First-principles data

scheelite-type KIO4, oxygen vacancy | DD-RSH-CAM (remark: further charges may be stable) | (1+/0) charge transition level above the VBM 2.69 eV | (1+/0) charge transition level below the CBM 4.81 eV
K2GeSe3 in P-1, #2, selenium vacancy, Wyckoff position 2i (0.37, 0.81, 0.92) | DD-RSH-CAM (remark: further charges may be stable) | (2+/1+) charge transition level above the VBM 0.94 eV | (2+/1+) charge transition level below the CBM 2.69 eV | (1+/0) charge transition level above the VBM 1.35 eV | (1+/0) charge transition level below the CBM 2.29 eV
Ca2Ge3O8 in C2/m, #12, nitrogen atom occupying an oxygen lattice site, Wyckoff position 4i (0.1, 0, 0.4) | r2SCAN with HSE06 band edges (remark: further charges may be stable) | (0/1-) charge transition level above the VBM 2.08 eV | (0/1-) charge transition level below the CBM 2.97 eV
monoclinic HfO2 in P21/c, Sc on Hf's site next to Sr on Hf's site | PBE0 (remark: the host may rearrange around Sc_Hf–Sr_Hf(0); the host may rearrange around Sc_Hf–Sr_Hf(-1)) | (0/1-) charge transition level above the VBM 1.30 eV
hexagonal La2O3, silicon–hafnium defect pair (Si_La–Hf_La) | r²SCAN (remark: the host may rearrange around Hf_La–Si_La(+4); the host may rearrange around Hf_La–Si_La(+5)) | (5+/4+) charge transition level above the VBM -0.26 eV
Si-I, zinc–platinum defect pair (Zn_Si–Pt_Si) | r²SCAN | (0/1-) charge transition level above the VBM 0.73 eV
4H-Ge in P63/mmc, Ga on Ge's site, site 4f at 1/3 2/3 0.16 | r2SCAN with HSE06 band edges | (0/1-) charge transition level above the VBM 0.02 eV | (0/1-) charge transition level below the CBM 0.55 eV [experiment: Ge (Fd-3m): defect level above the valence band = 0.011 eV (for Ga, acceptor, approximate); Ge (diamond, Fd-3m): defect level above the valence band = 0.0108 eV (for Ga, acceptor)]
Na2B12I12 in P-1, I vacancy, site 2i at 0.33 0.49 0.24 | r2SCAN+rVV10 with HSE06 band edges | (1+/0) charge transition level above the VBM 0.34 eV | (1+/0) charge transition level below the CBM 2.36 eV | (0/1-) charge transition level above the VBM 2.68 eV | (0/1-) charge transition level below the CBM 0.02 eV
Sr3InRhO6 in R-3c, #167, nitrogen atom occupying an oxygen lattice site | r2SCAN with HSE06 band edges | (0/1-) charge transition level above the VBM 1.76 eV | (0/1-) charge transition level below the CBM 1.56 eV
anatase TiO2, platinum interstitial | HSE | (5+/4+) charge transition level above the VBM 0.24 eV | (5+/4+) charge transition level below the CBM 3.42 eV | (4+/2+) charge transition level above the VBM 1.93 eV | (4+/2+) charge transition level below the CBM 1.74 eV
Sc4C3 in I-43d, #220, carbon self-interstitial | r2SCAN with HSE06 band edges (remark: further charges may be stable) | (0/1-) charge transition level above the VBM 0.00 eV | (0/1-) charge transition level below the CBM 1.01 eV | (1-/2-) charge transition level above the VBM 0.15 eV | (1-/2-) charge transition level below the CBM 0.86 eV
cubic Y2O3, phosphorus atom occupying an yttrium lattice site, Wyckoff position 24d at (0.28, 0, 0.25) | r2SCAN with HSE06 band edges (remark: further charges may be stable) | (2+/0) charge transition level above the VBM 3.71 eV | (2+/0) charge transition level below the CBM 1.94 eV
HfZrO4 in Pc, #7, lanthanum–gallium defect pair (La_Zr–Ga_Hf), alloy in an ordered configuration | PBE0 (remark: some electrons of Ga_Hf–La_Zr(-4) may be the host's own; the host may rearrange around Ga_Hf–La_Zr(-4)) | (2-/4-) charge transition level above the VBM 5.84 eV
Y2(CO3)3 in I213, #199, fluorine atom occupying an oxygen lattice site, 12b site (0.48, 0, 0.25) | DD-RSH-CAM (remark: further charges may be stable) | (1+/1-) charge transition level above the VBM 6.56 eV | (1+/1-) charge transition level below the CBM 3.89 eV
alpha-quartz GeO2 in P3121, #152, vacancy–fluorine defect pair (V_Ge–F_O) | r²SCAN (remark: a lower state of F_O–v_Ge(+2) may be missing; F_O–v_Ge(+1) can rearrange into a lower defect; F_O–v_Ge can rearrange into a lower defect) | (2+/1+) charge transition level above the VBM 1.02 eV
Cu2Ga2Te3S in C2, Ga on Cu's site | r2SCAN+rVV10 with HSE06 band edges (remark: further charges may be stable) | (2+/0) charge transition level above the VBM 0.84 eV | (2+/0) charge transition level below the CBM 0.64 eV